PBE predicts that CoPtNi6Si8 (space group Pm) (remark: doubtful: it includes the strain energy of another functional's geometry) has an energy of mixing from PtNi3Si4 and CoNi3Si4 in the Pm structure of -4.600 meV/atom.